First-principles data

- AlIn<sub>2</sub> (space group C2/m): GGA-PBEsol mean distance from the Al site to its 12 nearest neighbours 3.152 Å